The initial uptake of BCl3 with no inhibitor on bare Ge(100)-p(2x2) slab with buckled dimers compared with an amorphous SiO2 slab terminated by 4.1 OH per nm² (precursor pressure at the surface 10 Pa) was studied in transition-state theory on HSE06-D3(BJ)//r2SCAN+rVV10 (no better than guessing on published processes) (remark: r2SCAN+rVV10 missed its lab check on sticking probabilities; first steps on ideal surfaces, not a film's selectivity; one patch of a glass that a learned potential made; the limits are for a further step that takes 1 s or no time; the slab has a lower form; this approach missed its lab check on selectivity; uptake on bare Ge may be too low), where its lower limit of log10 of the uptake rate on bare Ge over that on SiO2 (400 °C) equals -3.9, its lower limit of log10 of the uptake rate on bare Ge over that on SiO2 (500 °C) equals -4.9, its lower limit of log10 of the uptake rate on bare Ge over that on SiO2 (600 °C) equals -5.7, its upper limit of log10 of the uptake rate on bare Ge over that on SiO2 (400 °C) equals 0.8, its upper limit of log10 of the uptake rate on bare Ge over that on SiO2 (500 °C) equals 1.1 and its upper limit of log10 of the uptake rate on bare Ge over that on SiO2 (600 °C) equals 1.4.